At the rev-vdW-DF2 level, the step cyclo[CH(SiCl2)CHCHCHCH]* → (C5H5)* + SiCl2* on Si/Ti-terminated C54-TiSi2(131) (axes a < b < c) (remark: this method missed its lab check) shows an activation energy from the adsorbed reactant of 0.76 eV.
At the rev-vdW-DF2 level, the dissociation of adsorbed CFO into adsorbed CF and O on Pt(111) (remark: this method missed its lab check) shows an activation energy from the adsorbed reactant of 2.26 eV.
At the rev-vdW-DF2 level, the dissociation of adsorbed CH3CCHCCH to adsorbed CH2CCHCCH and H on Sc/Si-terminated ScSi(010) (unit cell with c < a < b) (remark: this method missed its lab check) shows an activation energy from the adsorbed reactant of 0.79 eV.
According to r2SCAN+rVV10//rev-vdW-DF2, the reaction CHC(CH)N* → CHCCH* + N* on Co/Si-terminated CoSi2(110) (remark: the same calculation in rev-vdW-DF2 missed its lab check; the surface itself rearranges) has an activation energy from the adsorbed reactant of 1.96 eV.
According to r2SCAN+rVV10//rev-vdW-DF2, the decomposition of surface-bound H2O to surface-bound OH and H on Ru(0001) with 2.9 coadsorbed PF3 per nm² (1.02 nm² cell) (remark: the same calculation in rev-vdW-DF2 missed its lab check on clean surfaces' barriers) has an activation energy from the adsorbed reactant of 0.94 eV, an activation barrier for the back reaction starting from separately adsorbed products of 1.40 eV and a difference in gas-referenced transition-state energy between the covered and clean surfaces (covered − clean) of -0.04 eV.
According to RPBE//rev-vdW-DF2, the reaction Si2Cl6* → SiCl2SiCl3* + Cl* on Ni/Si-terminated NiSi(111) precovered with 1.9 (EtCp) per nm² (1.54 nm² cell) (remark: the barrier may be too low, as DFT didn't follow the whole path; the reactant is unbound in this method, so this means little) has an activation energy from the adsorbed reactant of 0.82 eV.
According to r2SCAN+rVV10//rev-vdW-DF2, the reaction Mo(C6H6)* → Mo(cyclo[CCHCHCHCHCH])* + H* on Si-terminated Mo3Si(110) precovered with 17.7 Si per nm² (1.35 nm² cell) (remark: the same calculation in rev-vdW-DF2 missed its lab check on clean surfaces' barriers; the barrier may be far too high, as the path may not begin at the reactant's lowest pose; the surface itself rearranges; the search may have missed a lower arrangement of the layer; the barrier may be too low, as DFT didn't follow the whole path) has an activation energy from the adsorbed reactant of 2.02 eV.
According to rev-vdW-DF2, H atom transfer from adsorbed CH3NH to the Al-terminated NiAl(100) surface, leaving CH2NH* (remark: this method missed its lab check; the barrier may be too low, as DFT didn't follow the whole path) has an activation energy from the adsorbed reactant of 1.17 eV.
At the optB88-vdW//rev-vdW-DF2 level, the reaction CH2CCH* → CH2* + CHC* on Hf/N-terminated HfN(100) (remark: the same calculation in rev-vdW-DF2 missed its lab check) shows an activation energy from the adsorbed reactant of 1.24 eV.
At the rev-vdW-DF2 level, the reaction SiH4* → SiH3* + H* on Si-terminated PtSi(011) (axes b < a < c) precovered with 6.3 Cl per nm² (1.58 nm² cell) (remark: this method missed its lab check on clean surfaces' barriers; the surface itself rearranges) shows an activation energy from the adsorbed reactant of 0.42 eV, an activation barrier for the back reaction starting from separately adsorbed products of 0.57 eV and an apparent activation barrier, referenced to the gas-phase reactant of 0.24 eV.
According to rev-vdW-DF2, SiH3CH3* → CH3* + SiH3* on W(110) (remark: this method missed its lab check; it probably has a faster way to split) has an activation energy from the adsorbed reactant of 1.06 eV and an apparent activation barrier, referenced to the gas-phase reactant of -1.78 eV.
According to optB88-vdW//rev-vdW-DF2, the surface reaction SiHF2* → SiHF* + F* over ZrSi2(021), Si-terminated, axes c < a < b (remark: the same calculation in rev-vdW-DF2 missed its lab check) has an activation energy from the adsorbed reactant of 1.00 eV.
At the rev-vdW-DF2 level, the reaction Ru(chd)(CO)3* → Ru(CO)3* + chd* on Al-terminated RuAl(100) precovered with 22.3 Ru per nm² (1.61 nm² cell, chd: 1,3-cyclohexadiene) (remark: this method missed its lab check on clean surfaces' barriers; the surface itself rearranges; the layer rearranges into a higher form than its reference, and a lower one may exist; an adsorbate's ring lies on the surface, and has nearly left its metal; it may split as it lands; the barrier may be too high, as the path starts above the reactants' lowest state; the program warned about an electronic state; the search may have missed a lower arrangement of the layer) shows an activation energy from the adsorbed reactant of 0.51 eV.
According to rev-vdW-DF2, the reaction (Cp)* → cyclo[CCHCHCHCH]* + H* on Ni-terminated δ-Ni2Si(100) (axes b < a < c) precovered with 15.3 Si per nm² (1.05 nm² cell) (remark: this method missed its lab check on clean surfaces' barriers; the surface itself rearranges; the barrier may be too high, as the path starts above the reactants' lowest state) has an activation energy from the adsorbed reactant of 1.48 eV.
According to optB88-vdW//rev-vdW-DF2, the reaction HCHO* → HCO* + H* on Si-terminated HfSi(210) (axes b < c < a) (remark: the same calculation in rev-vdW-DF2 missed its lab check) has an activation energy from the adsorbed reactant of 0.79 eV and an apparent activation barrier, referenced to the gas-phase reactant of -1.10 eV.
At the RPBE//rev-vdW-DF2 level, Rh(cyclo-C(CH2)CHCHCHCH)* → Rh* + cyclo-C(CH2)CHCHCHCH* on Rh(100) (remark: an adsorbate's ring lies on the surface, and has nearly left its metal) shows an activation energy from the adsorbed reactant of 0.75 eV.
According to RPBE//rev-vdW-DF2, the reaction MoCp(CO)2(NO)* → Mo(CO)2(NO)* + (Cp)* on Mo(110) precovered with 11.4 O per nm² (1.75 nm² cell) (remark: the layer rearranges into a higher form than its reference, and a lower one may exist; the layer has a lower arrangement that the search missed) has an activation energy from the adsorbed reactant of 3.51 eV.
According to rev-vdW-DF2, the transfer of one chlorine atom from RhCl3* to the surface, leaving RhCl2*, on H-modified RhAl(110) (Al/Rh-terminated, 11.9 preadsorbed H/nm²) (1.01 nm² cell) (remark: this method missed its lab check on clean surfaces' barriers; it may split as it lands) has an activation energy from the adsorbed reactant of 0.57 eV.
According to rev-vdW-DF2, F atom transfer from adsorbed AlF2I to the Al-terminated Ni2Al3(10-11) surface, leaving AlFI* (remark: this method missed its lab check) has an activation energy from the adsorbed reactant of 0.63 eV and an apparent activation barrier, referenced to the gas-phase reactant of -2.07 eV.
At the RPBE//rev-vdW-DF2 level, the reaction TaCl* → Ta* + Cl* on Si-terminated TaSi2(10-12) precovered with 15.7 Si per nm² (1.53 nm² cell) (remark: an adsorbed state may be short-lived; the layer has a lower arrangement that the search missed; the surface itself rearranges; the layer rearranges into a higher form than its reference, and a lower one may exist; the layer is metastable; only an estimate, as no saddle converged; the top lies below the separated reactants or products) shows an activation energy from the adsorbed reactant of 0.71 eV.
According to r2SCAN+rVV10//rev-vdW-DF2, CHCN* → CHC* + N*, Al/Cu-terminated θ-CuAl2(101) (remark: the same calculation in rev-vdW-DF2 missed its lab check; the surface itself rearranges) has an activation energy from the adsorbed reactant of 1.30 eV.
At the RPBE//rev-vdW-DF2 level, the reaction Cu(P(CH3)3)(acac)* → Cu(P(CH3)3)* + acac* on Al/Cu-terminated η2-CuAl(001) (axes b < c < a) (acac: acetylacetonate) shows an activation energy from the adsorbed reactant of 0.07 eV and an apparent activation barrier, referenced to the gas-phase reactant of -1.26 eV.
According to RPBE//rev-vdW-DF2, the reaction Ti(N(CH3)2)2Cl2* → Ti(CH3NCH2)(N(CH3)2)Cl2* + H* on Al-terminated Al3Ti(110) precovered with 2.9 CH3CH(CH2)CH3 per nm² (1.4 nm² cell) (remark: the layer rearranges into a higher form than its reference, and a lower one may exist; the search may have missed a lower arrangement of the layer; the reactant is unbound in this method, so this means little) has an activation energy from the adsorbed reactant of 1.42 eV.
According to optB88-vdW//rev-vdW-DF2, Mo(PF3)6* → Mo(PF3)5* + PF3* on tetragonal MoSi2(112) (Si-terminated) with 3.6 CH3/nm² preadsorbed (1.65 nm² cell) (remark: the same calculation in rev-vdW-DF2 missed its lab check on clean surfaces' barriers; the barrier may be too high, as the path starts above the reactants' lowest state; only an estimate, as no saddle converged) has an activation energy from the adsorbed reactant of 1.74 eV, an apparent activation barrier, referenced to the gas-phase reactant of 0.91 eV and a difference in gas-referenced transition-state energy between the covered and clean surfaces (covered − clean) of 0.40 eV.
At the rev-vdW-DF2 level, the reaction TiBr4* → TiBr3* + Br* on Al-terminated γ-TiAl(110) precovered with 17.5 Al per nm² (1.37 nm² cell) (remark: this method missed its lab check on clean surfaces' barriers) shows an activation energy from the adsorbed reactant of 0.16 eV, an apparent activation barrier, referenced to the gas-phase reactant of -1.54 eV and a difference in gas-referenced transition-state energy between the covered and clean surfaces (covered − clean) of 0.47 eV.
According to optB88-vdW//rev-vdW-DF2, the reaction Ir(EtCp)* → Ir(cyclo[C(CH2CH2)CHCHCHCH])* + H* on Ir(100) (remark: the same calculation in rev-vdW-DF2 missed its lab check) has an activation energy from the adsorbed reactant of 0.74 eV.
At the r2SCAN+rVV10//rev-vdW-DF2 level, hydrogen transfer from adsorbed CH3CH2CH2CH2 to the Si-terminated TiSi(210) surface (b < c < a setting) to form adsorbed CH3CH2CH2CH (remark: the same calculation in rev-vdW-DF2 missed its lab check; the barrier may be too low, as DFT didn't follow the whole path) shows an activation energy from the adsorbed reactant of 0.71 eV.
According to rev-vdW-DF2, the reaction Ni(Me-amd)* → Ni* + Me-amd* on Si-terminated NiSi2(111) precovered with 15.6 Ni per nm² (1.15 nm² cell, Me-amd: N,N'-dimethylacetamidinate) (remark: this method missed its lab check on clean surfaces' barriers; the saddle has no imaginary mode on a rigid slab) has an activation energy from the adsorbed reactant of 0.48 eV and an activation barrier for the back reaction starting from separately adsorbed products of 0.27 eV.
According to r2SCAN+rVV10//rev-vdW-DF2, the reaction WCl* → W* + Cl* on Si-terminated tetragonal WSi2(112) precovered with 4.8 I per nm² (1.24 nm² cell) (remark: the same calculation in rev-vdW-DF2 missed its lab check on clean surfaces' barriers; the saddle has no imaginary mode on a rigid slab; the surface itself rearranges; the layer rearranges into a higher form than its reference, and a lower one may exist) has an activation energy from the adsorbed reactant of 0.31 eV and a difference in gas-referenced transition-state energy between the covered and clean surfaces (covered − clean) of -0.45 eV.
At the RPBE//rev-vdW-DF2 level, the reaction H2* → 2 H* on H-precovered (17.9 nm⁻²), Co/Si-terminated CoSi(100) (1.17 nm² cell) (remark: getting through the layer probably has a higher barrier) shows an activation energy from the adsorbed reactant of 0.33 eV, an activation barrier for the back reaction starting from separately adsorbed products of 0.09 eV and an apparent activation barrier, referenced to the gas-phase reactant of 0.35 eV.
According to rev-vdW-DF2, the conversion of Ta(NH2)Br5* to Ta(HBr)(NH)Br4* on N-terminated ε-TaN(10-11) (remark: this method missed its lab check; only an estimate, as no saddle converged; the top lies below the separated reactants or products) has an activation energy from the adsorbed reactant of 0.79 eV.
According to rev-vdW-DF2, breakdown of CH3CH already adsorbed on Si/Ti-terminated Ti5Si3(0001) into CH3* and CH* (remark: this method missed its lab check; the program warned about an electronic state) has an activation energy from the adsorbed reactant of 1.22 eV.